With DFT (PBEsol), we obtain for ordered MgS0.5Te0.25Se0.25 in Pm a hole conductivity effective mass (directional harmonic mean) of 0.555 m_0. With r2SCAN+D3(BJ)-ATM, we obtain for Ti3F6Br4Cl2 in C2/m a hole conductivity effective mass (directional harmonic mean) of 1.518 m_0. With DFT (PBEsol), we obtain for InAl2P2As in P3m1 a hole conductivity effective mass (directional harmonic mean) of 0.250 m_0, a G_VRH of 38.59 GPa, an isotropic Young's modulus in the Voigt–Reuss–Hill (VRH) scheme of 98.85 GPa, an elastic modulus C11 of 133.8 GPa and an elastic modulus C12 of 49.51 GPa. Calculations on a sheet of WMoS2Se2 in Cm (2 layers) with GLLB-SC yield a hole conductivity effective mass (directional harmonic mean) of 1.119 m_0. With rSCAN, we obtain for Ga5P2As3 in Imm2 a hole conductivity effective mass (directional harmonic mean) of 0.191 m_0. With DFT (PBEsol), we obtain for ordered In0.5Al0.5P0.75As0.25 in Amm2 a hole conductivity effective mass (directional harmonic mean) of 0.221 m_0 and a max. Γ phonon freq. (computed cell) of 410.0 cm^-1. Calculations on TaNO in C2/m with DFT (PBEsol) (remark: doubtful) yield a hole conductivity effective mass (directional harmonic mean) of 1.076 m_0. With AM05, we obtain for InGaAl2O6 in R32 (remark: doubtful) a hole conductivity effective mass (directional harmonic mean) of 3.485 m_0. With DFT (PBEsol), we obtain for Ga3BP4 in P-43m a hole conductivity effective mass (directional harmonic mean) of 0.325 m_0, a G_VRH of 64.76 GPa, an isotropic Young's modulus in the Voigt–Reuss–Hill (VRH) scheme of 159.7 GPa, a max. Γ phonon freq. (computed cell) of 588.5 cm^-1, a mixing energy relative to BP and GaP in the F-43m structure of 131.6 meV per atom and a Hill-averaged Poisson ratio of 0.233. With PBE+D3(BJ), we obtain for β-gallium(II) sulfide in P63/mmc a hole conductivity effective mass (directional harmonic mean) of 0.408 m_0. Calculations on lithium thiogallate (LiGaS2) in I-42d with DFT (PBE) yield a hole conductivity effective mass (directional harmonic mean) of 0.588 m_0, a G_VRH of 21.73 GPa, an isotropic Young's modulus in the Voigt–Reuss–Hill (VRH) scheme of 56.21 GPa, an elastic modulus C11 of 64.34 GPa and an elastic modulus C12 of 29.74 GPa. Calculations on an atomically thin sheet of bismuth telluroiodide (BiTeI) in P63mc (2 layers) with r2SCAN+D3(BJ) yield a hole conductivity effective mass (directional harmonic mean) of 0.907 m_0. Calculations on Al2In3GaN6 in Cm with DFT (PBEsol) yield a hole conductivity effective mass (directional harmonic mean) of 0.402 m_0 and a mixing energy relative to Al5GaN6 and In5GaN6 in the P31m structure of 19.13 meV per atom. Calculations on ordered Cd0.2Zn0.8Te0.5S0.1Se0.4 in Pm with DFT (PBE) yield a hole conductivity effective mass (directional harmonic mean) of 0.277 m_0. With PBE+D3(BJ), we obtain for ordered Mg0.5Zn1.5SnS1.5Se1.5 in P31m a hole conductivity effective mass (directional harmonic mean) of 0.449 m_0. Calculations on B6AsN5 in P31m with GFN1-xTB (tight binding) yield a hole conductivity effective mass (directional harmonic mean) of 0.874 m_0, a G_VRH of 260.7 GPa, an isotropic Young's modulus in the Voigt–Reuss–Hill (VRH) scheme of 611.9 GPa, a max. Γ phonon freq. (computed cell) of 1037 cm^-1, a mixing energy relative to BAs and BN in the P63mc structure of 377.1 meV per atom and a Hill-averaged Poisson ratio of 0.173. With DFT (PBE), we obtain for InAlZnO4 in Cm a hole conductivity effective mass (directional harmonic mean) of 2.455 m_0. Calculations on a sheet of WSSe in R3m (2 layers) with DFT-LDA yield a hole conductivity effective mass (directional harmonic mean) of 0.981 m_0. Calculations on Cd3Br4Cl2 in P-1 with rev-vdW-DF2 (remark: doubtful) yield a hole conductivity effective mass (directional harmonic mean) of 1.173 m_0. Calculations on ordered In0.2Al0.8P in R3m with DFT (PBE) yield a hole conductivity effective mass (directional harmonic mean) of 0.372 m_0. With DFT-LDA, we obtain for ordered Ag3CrO4Br0.5Cl0.5 in P4mm (remark: doubtful) a hole conductivity effective mass (directional harmonic mean) of 0.979 m_0. Calculations on SnGeSiN4 in P21/m with PBE+D3(BJ) yield a hole conductivity effective mass (directional harmonic mean) of 1.542 m_0. Calculations on VCoSi in F-43m with DFT-LDA yield a hole conductivity effective mass (directional harmonic mean) of 0.659 m_0. Calculations on ordered AgAl0.5In0.5Te2 in C2 with DFT (PBE) yield a hole conductivity effective mass (directional harmonic mean) of 0.166 m_0 and a mixing energy relative to AgInTe2 and AgAlTe2 in the I-42d structure of 0.405 meV per atom. Calculations on Cu6Br5Cl in P31m with GFN1-xTB (tight binding) yield a hole conductivity effective mass (directional harmonic mean) of 2.372 m_0, a G_VRH of 11.75 GPa, an isotropic Young's modulus in the Voigt–Reuss–Hill (VRH) scheme of 32.78 GPa, a max. Γ phonon freq. (computed cell) of 240.3 cm^-1, a mixing energy relative to CuCl and CuBr in the P63mc structure of -2.162 meV per atom and a Hill-averaged Poisson ratio of 0.395. Calculations on an atomically thin sheet of SnPtS2Se2 in Pm (3 layers) with DFT-LDA yield a hole conductivity effective mass (directional harmonic mean) of 0.516 m_0. With PBE+D3(BJ), we obtain for an atomically thin sheet of SnSSe in Cm (2 layers) a hole conductivity effective mass (directional harmonic mean) of 0.353 m_0. With DFT (PBE), we obtain for Ca2TiSnO6 in I4/m (remark: doubtful) a hole conductivity effective mass (directional harmonic mean) of 2.195 m_0. With r2SCAN meta-GGA, we obtain for Sr5Ta2Nb2O15 in P-3m1 a hole conductivity effective mass (directional harmonic mean) of 1.438 m_0. Calculations on a sheet of H2CdO2 in P-3m1 (1 layer) with r2SCAN+D3(BJ) (remark: doubtful) yield a hole conductivity effective mass (directional harmonic mean) of 1.296 m_0. Calculations on In2Ga2AlAs3P2 in Cm with PBE+D3 yield a hole conductivity effective mass (directional harmonic mean) of 0.116 m_0. Calculations on ScTaO4 in I41md with DFT (PBEsol) yield a hole conductivity effective mass (directional harmonic mean) of 2.202 m_0.